Simulation summary

Calculations on tetragonal Mg2PbP2 [No. 115] with RPBE yield a density of states within about 0.2 eV of the Fermi level of 0.410 states/eV per atom. With DFT-PBEsol, we obtain for IrCu2Al6 [P2/m] (at 8 GPa) a density of states within about 0.2 eV of the Fermi level of 0.310 states/eV per atom. Calculations on trigonal CoPt2Ni2Si4 [No. 156] (+1% axial strain along [0001] at fixed cross-section) with DFT (LDA) yield a density of states within about 0.2 eV of the Fermi level of 0.481 states/eV per atom, an energy relative to the unstrained cell of 0.912 meV/atom and a uniaxial stress, positive in tension of 2.155 GPa. With DFT (LDA), we obtain for orthorhombic MnPtPdNi [No. 47] (shear strain of +5.4% between the [001] and [100] directions) a density of states within about 0.2 eV of the Fermi level of 1.033 states/eV per atom, a mean Fermi velocity of 2.963 10⁵ m/s, a spin polarisation near the Fermi level of 18.36 %, a largest spin moment on one atom of 3.233 μB, an energy relative to the unstrained cell of 15.35 meV/atom and a shear stress of 7.192 GPa. With DFT-PBEsol, we obtain for orthorhombic Cu2GeSe3 [Imm2] (+1% biaxial strain in the (001) plane, other dimensions held) a density of states within about 0.2 eV of the Fermi level of 0.164 states/eV per atom and an energy relative to the unstrained cell of 1.288 meV/atom. Calculations on InB4Sb5 [Cm] with DFT-PBEsol yield a density of states within about 0.2 eV of the Fermi level of 0.138 states/eV per atom. Calculations on L12 Ag3In with rVV10 (remark: doubtful) yield a density of states within about 0.2 eV of the Fermi level of 0.323 states/eV per atom. With DFT (LDA), we obtain for NbNCl [Pmn21] a density of states within about 0.2 eV of the Fermi level of 0.392 states/eV per atom. Calculations on a sheet of NbWTe3S with DFT-r2SCAN yield a density of states within about 0.2 eV of the Fermi level of 0.620 states/eV per atom. With DFT (LDA), we obtain for monoclinic RbYAl8 [No. 12] ((010) in-plane biaxial strain of +0.5%) (remark: doubtful) a density of states within about 0.2 eV of the Fermi level of 0.279 states/eV per atom. With r2SCAN+rVV10, we obtain for WPI [P-6m2] a density of states within about 0.2 eV of the Fermi level of 0.647 states/eV per atom. With WC, we obtain for cubic CoAl [No. 221] (using the RuAl cell parameters) a density of states within about 0.2 eV of the Fermi level of 0.563 states/eV per atom, a mean Fermi velocity of 2.461 10⁵ m/s and a largest spin moment on one atom of 0.000 μB. Calculations on half-Heusler MgNiBi [F-43m] with DFT-r2SCAN yield a density of states within about 0.2 eV of the Fermi level of 0.475 states/eV per atom and a mean Fermi velocity of 6.911 10⁵ m/s. With DFT-PBEsol, we obtain for hexagonal Mn3Fe3SnGe [No. 187] (at 10 GPa) a density of states within about 0.2 eV of the Fermi level of 0.816 states/eV per atom, a spin polarisation near the Fermi level of 15.88 % and a largest spin moment on one atom of 1.665 μB. With WC, we obtain for TaZrCN [P3m1] (+1.2% uniaxial strain along [1-100]) a density of states within about 0.2 eV of the Fermi level of 0.719 states/eV per atom and a mean Fermi velocity of 2.954 10⁵ m/s. With RPBE, we obtain for Sr [P63/mmc] a density of states within about 0.2 eV of the Fermi level of 1.300 states/eV per atom and a mean Fermi velocity of 2.462 10⁵ m/s. Calculations on tetragonal ZrLiSiAs [No. 129] with DFT-PBEsol yield a density of states within about 0.2 eV of the Fermi level of 0.199 states/eV per atom. Calculations on MoReS4 [P-6m2] (on the lattice of MoReSe4) with rev-vdW-DF2 yield a density of states within about 0.2 eV of the Fermi level of 0.473 states/eV per atom, a spin polarisation near the Fermi level of 2.31 % and a largest spin moment on one atom of 0.148 μB. With DFT (LDA), we obtain for bcc Ag (remark: doubtful) a density of states within about 0.2 eV of the Fermi level of 0.270 states/eV per atom. With PW91, we obtain for cubic Li2PdIn [No. 216] a density of states within about 0.2 eV of the Fermi level of 0.380 states/eV per atom and a mean Fermi velocity of 8.720 10⁵ m/s. With LDA (VWN), we obtain for hexagonal AgZn3 [No. 187] (remark: doubtful) a density of states within about 0.2 eV of the Fermi level of 0.209 states/eV per atom and a mean Fermi velocity of 12.34 10⁵ m/s. With DFT-PBE, we obtain for hexagonal NiPdAs [No. 189] a density of states within about 0.2 eV of the Fermi level of 0.691 states/eV per atom. With DFT-PBEsol, we obtain for BaPbNb2O6 [P4/mmm] a density of states within about 0.2 eV of the Fermi level of 0.299 states/eV per atom. With PBE+D3, we obtain for tetragonal AgCuAu2 [No. 123] (using the AgCuZn2 cell parameters) a density of states within about 0.2 eV of the Fermi level of 0.264 states/eV per atom and a mean Fermi velocity of 12.04 10⁵ m/s.